Within transition-state theory on ωB97M-V//r²SCAN+rVV10, the reaction MoOCl4 → MoOCl3* + Cl* on a-HfO$_{2}$ (6.7 OH/nm²) (in-plane cell area 1.19 nm², pressure of the gas 10 Pa) (remark: r2SCAN+rVV10 missed its lab check on sticking probabilities; a lower path may exist; a proton moves first, over the path's highest saddle; one patch of a glass that a learned potential made; other bonds change too) is found to have a log10 of the reverse rate constant in s⁻¹ (250 °C) of 5.0.

Within optB88-vdW//r²SCAN+rVV10, the reaction HfCp2Me2 → C12H15Hf* + H* (by C-H scission; HfCp2Me2 = bis(cyclopentadienyl)dimethylhafnium) at a full inhibitor layer of aniline (bound by aniline → C6H6N* + ½ H2; 1.9 per nm²) on Ru (0001), bare (A = 1.57 nm² per cell) (remark: not checked against measurements) is found to have a transition-state energy (relative to the separated reactants) of -0.31 eV, an activation barrier (from the adsorbed state) of 0.62 eV, a shift of the transition-state energy by the inhibitor (inhibited less uninhibited surface, each at its best site) of 0.65 eV and a reaction energy (from the separated reactants to the adsorbed products) of -1.01 eV.

Within transition-state theory on optB88-vdW//r²SCAN+rVV10, the reaction Si(NCO)4 → Si(NCO)3* + NCO* at a full inhibitor layer of aniline (bound by aniline → C6H6N* + ½ H2; 2.6 per nm²) on bare Mo(110) (1.54 nm² cell, gas at 10 Pa) (remark: not checked against measurements; an unconfirmed saddle; with estimated vibrations) is found to have a log10 of the rate constant of the reaction from the adsorbed state in s⁻¹ (250 °C) of -8.4.

The reaction [C4H7O]* + Mo(CO)6 → [C4H7O]Mo(CO)5* + CO at a full inhibitor layer of butanal (bound by butanal → C4H7O* + ½ H2; 5.6 per nm²), less one molecule per cell, on bare TiN(100) (1.78 nm² cell, gas at 10 Pa) was studied in transition-state theory on r²SCAN+rVV10 (remark: not checked against measurements; an unconfirmed saddle; with estimated vibrations), where its log10 of the net rate per site in s⁻¹, ignoring competing reactions (150 °C) equals -19.2, its log10 of the net rate per site in s⁻¹, ignoring competing reactions (250 °C) equals -15.9 and its log10 of the net rate per site in s⁻¹, ignoring competing reactions (350 °C) equals -13.6.

The reaction HfCl4 → HfCl3* + Cl* at a full inhibitor layer of aniline (bound by aniline → C6H6N* + ½ H2; 3.5 per nm²) on 0.50 ML O/W(110) in the (2×1) phase (3-fold hollow sites) (A = 1.70 nm² per cell) was studied in optB88-vdW//r²SCAN+rVV10 (remark: not checked against measurements; the top may be a constrained point on the way into the layer), where its transition-state energy (relative to the separated reactants) equals 1.06 eV and its activation barrier (from the adsorbed state) equals 1.55 eV.

Tetrakis(dimethylamido)hafnium adsorbed on a full inhibitor layer of (dimethylamino)trimethylsilane (bound by SiMe3(NMe2) + H* → SiC3H9* + C2H7N; 3.4 per nm²) on (2×1)-reconstructed Si(100) with each dimer capped by one OH and one H (OH groups all on the same side of the row) (in-plane cell area 1.18 nm², pressure of the gas 10 Pa) was studied in transition-state theory on ωB97M-V//r²SCAN+rVV10 (remark: not checked against measurements; with estimated vibrations), where its log10 of the equilibrium fractional coverage by the intact molecule, ignoring reactions (250 °C) equals -9.7.

HfCl4 adsorbed on a full inhibitor layer of imidazole (bound by imidazole → C3H3N2* + ½ H2; 6.1 per nm²) on Cu (111), bare (A = 1.48 nm² per cell) was studied in rev-vdW-DF2//r²SCAN+rVV10 (remark: not checked against measurements), where its molecular adsorption energy (negative if bound) equals -0.40 eV.

Within transition-state theory on ωB97M-V//r²SCAN+rVV10, the reaction CCTBA → Co2(CO)5(C6H10)* + CO (CCTBA = dicobalt hexacarbonyl tert-butylacetylene) on a-SiO$_{2}$ (4.1 OH/nm²) (in-plane cell area 1.45 nm², pressure of the gas 10 Pa) (remark: r2SCAN+rVV10 missed its lab check on sticking probabilities; an approximate top, which may be no true saddle; an unconfirmed saddle; its electronic state is in doubt; one patch of a glass that a learned potential made; the saddle may be that of another motion; the slab has a lower form; with estimated vibrations) is found to have a log10 of the rate constant of the reaction from the adsorbed state in s⁻¹ (250 °C) of 1.2, a log10 of the reverse rate constant in s⁻¹ (250 °C) of 10.4 and a log10 of the reaction probability per collision (250 °C) of -8.2.

Within transition-state theory on optB88-vdW//r²SCAN+rVV10, the reaction MoO2Cl2 → MoO2Cl* + Cl* at a full inhibitor layer of butanethiol (bound by BuSH + OH* → C4H9S* + H2O; 5.8 per nm²) on hydroxylated (0001) surface of hexagonal La$_{2}$O$_{3}$ with 10.0 OH groups per nm² (in-plane cell area 1.20 nm², pressure of the gas 10 Pa) (remark: not checked against measurements; from a constrained structure, not a true saddle; the slab has a lower form; the surface has many forms, and lower ones may exist; with estimated vibrations) is found to have a log10 of the rate constant of the reaction from the adsorbed state in s⁻¹ (400 °C) of -0.3.

Within transition-state theory on optB88-vdW//r²SCAN+rVV10, tetrakis(ethylmethylamido)hafnium adsorbed on F/NH-terminated amorphous Si$_{3}$N$_{4}$ (4.3 F nm⁻², 4.3 NH nm⁻²) (in-plane cell area 1.16 nm², pressure of the gas 10 Pa) (remark: not checked against measurements; crowded by its periodic images; one patch of a glass that a learned potential made; the slab has a lower form) is found to have a log10 of the equilibrium fractional coverage by the intact molecule, ignoring reactions (250 °C) of -4.4.

Within ωB97M-V//r²SCAN+rVV10, the reaction Co(C5H5)* + H2 → CoH(C5H5)* + H* (with that H on an atom that held the fragment) on amorphous Al$_{2}$O$_{3}$ at 7.2 OH·nm⁻² bearing the O-Co(C$_{5}$H$_{5}$)* species left when Cp2Co reacts with O-H* and gives off C5H6 (A = 1.11 nm² per cell) (remark: not checked against measurements; its electronic state is in doubt; one patch of a glass that a learned potential made; the precursor's own reaction is doubtful; the reference surface isn't in its lowest form; the slab has a lower form) is found to have a transition-state energy (relative to the separated reactants) of 0.38 eV.

Within transition-state theory on rev-vdW-DF2//r²SCAN+rVV10, the reaction Ru(EtCp)2 → C14H17Ru* + H* (by C-H scission; Ru(EtCp)2 = bis(ethylcyclopentadienyl)ruthenium) at a full inhibitor layer of aniline (bound by aniline + OH* → C6H6N* + H2O; 2.7 per nm²) on OH-terminated a-MoO$_{3}$ (4.1 OH/nm²) as a model for molybdenum native oxide (in-plane cell area 1.46 nm², pressure of the gas 10 Pa) (remark: not checked against measurements; from a constrained structure, not a true saddle; one patch of a glass that a learned potential made; with estimated vibrations) is found to have a Arrhenius activation energy of the reaction from the adsorbed state (250 °C) of 1.53 eV, a log10 of the rate constant of the reaction from the adsorbed state in s⁻¹ (250 °C) of -1.1, a log10 of the reverse rate constant in s⁻¹ (250 °C) of 3.3 and a log10 of the forward rate per site in s⁻¹, ignoring the reverse reaction (250 °C) of -8.4.

The reaction Ru(cymene)(chd·H)* + H2 → RuH(cymene)(chd·H)* + H* (with that H on an atom that held the fragment) on amorphous Ta2O5 with 4.7 OH per nm², carrying the product of O-H* + Ru(cymene)(chd) → O-Ru(cymene)(chd·H)* (1.27 nm² cell, gas at 10 Pa) was studied in transition-state theory on HSE06-D3(BJ)//r²SCAN+rVV10 (remark: not checked against measurements; a by-product's leaving isn't counted; a lower path may exist; a product has no bond to the surface, and might desorb; one patch of a glass that a learned potential made; other bonds change too; the product can fall back, so it assumes a further step that takes 1 s; the slab has a lower form; with estimated vibrations), where its log10 of the net rate per site in s⁻¹, ignoring competing reactions (150 °C) equals -7.9, its log10 of the net rate per site in s⁻¹, ignoring competing reactions (250 °C) equals -6.1, its log10 of the net rate per site in s⁻¹, ignoring competing reactions (350 °C) equals -6.6 and its log10 of the net rate per site in s⁻¹, ignoring competing reactions (450 °C) equals -7.2.

The reaction hexyne → C6H10* (in which the surface's O-H bond parts; hexyne = 3-hexyne) on disordered RuO$_{2}$/Ru(0001) with 3.8 OH nm⁻², a stand-in for ruthenium's native oxide (in-plane cell area 1.57 nm², pressure of the gas 10 Pa) was studied in transition-state theory on rev-vdW-DF2//r²SCAN+rVV10 (remark: this method missed its lab check on sticking probabilities; its electronic state is in doubt; one patch of a glass that a learned potential made; the saddle covers only part of the step), where its Arrhenius activation energy of the reaction from the adsorbed state (250 °C) equals 0.78 eV, its log10 of the rate constant of the reaction from the adsorbed state in s⁻¹ (250 °C) equals 6.3, its log10 of the reverse rate constant in s⁻¹ (250 °C) equals -12.4 and its log10 of the reaction probability per collision (250 °C) equals -3.8.

The reaction MoO2Cl2 → MoOCl2* + O* at a full inhibitor layer of butanethiol (bound by BuSH → C4H9S* + ½ H2; 7.0 per nm²) on Rh (111), bare (in-plane cell area 0.99 nm², pressure of the gas 10 Pa) was studied in transition-state theory on rev-vdW-DF2//r²SCAN+rVV10 (remark: not checked against measurements; an inhibitor lifts off the surface, over an unknown barrier; from a constrained structure, not a true saddle; includes a rearrangement of the surface; its electronic state is in doubt; r2SCAN+rVV10's magnetism here may be an artefact; the inhibitors move aside, over an unknown barrier; with estimated vibrations), where its log10 of the rate constant of the reaction from the adsorbed state in s⁻¹ (400 °C) equals -28.2.

Within transition-state theory on r²SCAN+rVV10, the reaction Ru(tmm)(CO)3 → C7H5O3Ru* + H* (by C-H scission; Ru(tmm)(CO)3 = tricarbonyl(trimethylenemethane)ruthenium) at a full inhibitor layer of pyridine (bound by pyridine → C5H4N* + ½ H2; 4.2 per nm²), less one molecule per cell, on Pt (111), bare (in-plane cell area 1.67 nm², pressure of the gas 10 Pa) (remark: not checked against measurements; from a constrained structure, not a true saddle; the inhibitors move aside, over an unknown barrier; the rate leaves out the wait in a deeper state, so may be far too fast; the top may be a constrained point on the way into the layer; with estimated vibrations) is found to have a log10 of the net rate per site in s⁻¹, ignoring competing reactions (150 °C) of -2.4, a log10 of the net rate per site in s⁻¹, ignoring competing reactions (250 °C) of -2.3 and a log10 of the net rate per site in s⁻¹, ignoring competing reactions (350 °C) of -2.1.

Within r²SCAN+rVV10, MoO2Cl2 adsorbed on a full inhibitor layer of aniline (bound by aniline → C6H6N* + H*; 3.6 per nm²), less one molecule per cell, on bare CoSi2(111), ending in a Si-Co-Si trilayer (1.10 nm² cell) (remark: not checked against measurements; includes a rearrangement of the surface) is found to have a molecular adsorption energy (negative if bound) of -2.93 eV.

The reaction Hf(NO3)4 → HfN2O7* + NO2* + NO3* (in which further bonds part too) on bare c-TaN(100) (distorted) (in-plane cell area 1.54 nm², pressure of the gas 10 Pa) was studied in transition-state theory on optB88-vdW//r²SCAN+rVV10 (remark: r2SCAN+rVV10 missed its lab check on sticking probabilities; a lower, reacted state exists; a structure isn't fully relaxed; an upper limit; its electronic state is in doubt; no saddle was found; other bonds change too; the ideal slab's distortion is peculiar to this cell), where its log10 of the net rate per site in s⁻¹, ignoring competing reactions (150 °C) equals 4.1, its log10 of the net rate per site in s⁻¹, ignoring competing reactions (250 °C) equals 4.0, its log10 of the net rate per site in s⁻¹, ignoring competing reactions (350 °C) equals 4.0 and its log10 of the net rate per site in s⁻¹, ignoring competing reactions (450 °C) equals 4.0.